Q: What does HISS+SOC give for CsKOsO4 (I-4) (at the lattice parameters of CsRbOsO4)?
A: The computed E_gap is 3.21 eV.

Q: What does AM05 give for RbRhS2 (P-3m1)?
A: The orientationally averaged effective hole mass (harmonic average) is 1.253 m₀.

Q: What does HISS give for YFeB2O6 (R-3) (remark: not the ground state)?
A: The computed E_gap is 4.84 eV.

Q: What does PET-OMat-S (machine-learned potential) give for Ga3BP3As (Amm2)?
A: The atomic volume is 19.0 Å^3/atom.

Q: What does DFT-r2SCAN give for Ta5MoN6 (Imm2)?
A: The resistivity ρ at 300 K is 21.2 uOhm cm.

Task: estimate the r²SCAN+D3(BJ) result for ScSb3Se4Te2 (Pm).
Answer: average bond length from Te to its 6 closest atoms 3.113 Å

Q: What does vdW-DF-cx give for Nb3MoS8 (R3m) ((0001) plane strained biaxially by -3%)?
A: The density of states within about 0.4 eV of the Fermi energy is 0.630 states/eV per atom.

Q: What does r²SCAN+rVV10+SOC give for Cr2Ir (Cmcm) (shear strain of +3.38% between the [100] and [010] directions)?
A: The density of states within about 0.2 eV of the Fermi energy is 1.032 states/eV per atom, the energy difference ΔE with respect to the unstrained lattice is 6.632 meV/atom and the tangential stress is 5.032 GPa.

Q: What does PET-OMat-S (machine-learned potential) give for PdNi2Ga (P4/mmm) ((110) plane strained biaxially by +0.8%)?
A: The energy difference ΔE with respect to the unstrained lattice is 1.356 meV/atom and the mean in-plane stress σ∥ (positive = tensile) is 2.141 GPa.

Q: What does optB88-vdW give for Pd4Cu2InSn (Cmmm)?
A: The atomic volume is 15.7 Å^3/atom.

Task: estimate the DFT (LDA) result for TiRh3 (P6_3/mmc) (remark: doubtful: it includes the strain energy of another functional's geometry).
Answer: formation energy -0.62 eV atom⁻¹

Q: What does HSE06+D3 give for Y2Br4ICl (Cm) (remark: without LO-TO splitting)?
A: The maximum zone-center phonon frequency (no LO-TO splitting) is 248 1/cm.

Q: What does PET-OMAD-S (machine-learned potential) give for Na2AsH (I4mm) (remark: without LO-TO splitting)?
A: The maximum zone-center phonon frequency (no LO-TO splitting) is 1945 1/cm.

Q: What does DFT-PBEsol give for K3TeO4Cl (P-43m)?
A: The electron effective mass is 0.72 m₀.

Task: estimate the optB86b-vdW result for HfS (I4_1md) (remark: without LO-TO splitting).
Answer: maximum zone-center phonon frequency (no LO-TO splitting) 358 1/cm

Q: What does mBEEF give for W3VC4 (P-6m2)?
A: The density of states within about 0.2 eV of the Fermi energy is 0.380 states/eV per atom.

Q: What does r²SCAN+D3(BJ)-ATM give for CdSnZn2Te4 (I-4)?
A: The computed E_gap is 0.57 eV.

Task: estimate the DFT-r2SCAN result for Mg2BeHg3Se3Te3 (Cm).
Answer: atomic volume 29.1 Å^3/atom

Q: What does LAK give for ZrNi2In (Fm-3m) (at the lattice parameters of TiNi2In)?
A: The total magnetic moment per atom is 0.12 Bohr magnetons per atom.

Task: estimate the DFT-r2SCAN result for NbNi (P4/mmm) (at the lattice parameters of VNi).
Answer: lowest zone-center optical phonon frequency (negative if imaginary) 236.9 1/cm

Q: What does DFT-HSE06 give for NaLi2BrI2 (I4/mmm)?
A: The computed minimum vertical band gap is 5.093 eV.

Q: What does DFT-HSE06 give for TiRhCuSn (F-43m) (remark: without LO-TO splitting)?
A: The maximum zone-center phonon frequency (no LO-TO splitting) is 218 1/cm.

Task: estimate the MS0 result for PbSn (Pmma).
Answer: atomic volume 37.8 Å^3/atom

Q: What does PET-OMAD-S (machine-learned potential) give for Hg3Zn5S5Se3 (P3m1)?
A: The formation energy is -0.52 eV atom⁻¹.

Q: What does DFT-HSE06 give for HfWSi2C4 (P3m1) (remark: without LO-TO splitting)?
A: The maximum zone-center phonon frequency (no LO-TO splitting) is 779 1/cm.

Q: What does rigid-ion Morse (force field) give for Ni2ZrTiO6 (R3)?
A: The polycrystalline shear wave velocity is 3.733 km/s and the Debye temperature from elastic wave velocities is 557.7 K.

Q: What does DFT-HSE06 give for NaLa2NbO6 (R3)?
A: The Hill shear modulus is 46.89 GPa, the aggregate Young's modulus Y (VRH) is 114.1 GPa, the elastic constant C11 is 179.8 GPa, the elastic constant C12 is 76.49 GPa, the elastic constant C13 is 24.59 GPa and the elastic constant C33 is 74.26 GPa.

Q: What does DFT-HSE06 give for ScYSe3 (P2_1/m)?
A: The computed minimum vertical band gap is 1.931 eV.

Q: What does PET-OMat-S (machine-learned potential) give for Hf3N (P6_322)?
A: The atomic volume is 17.4 Å^3/atom.

Task: estimate the HSE12 result for antiperovskite Ni3CuN.
Answer: atomic volume 10.3 Å^3/atom

Q: What does DFT (LDA) give for TaNb (Fd-3m)?
A: The atomic volume is 17.1 Å^3/atom.

Q: What does DFT-PBEsol give for fluorite-type PtAl2?
A: The lowest zone-center optical phonon frequency (negative if imaginary) is 238.9 1/cm.